Calculated properties

NiAuSn8 (C222), -1% biaxial strain in the (001) plane
functional: PET-OMat-S (machine-learned potential)
volume per atom: 24.7 Å³/atom

Na3AuTe2 (I4132, cubic)
functional: PBEsol
volume per atom: 29.9 Å³/atom

Ta2Nb4As3Bi3 (Cm, monoclinic)
functional: PET-OMat-S (machine-learned potential)
volume per atom: 20.6 Å³/atom

C6H18Si2Te (C2/c, monoclinic)
functional: PET-MAD-S 1.6+D3(BJ) (machine-learned potential)
volume per atom: 10.7 Å³/atom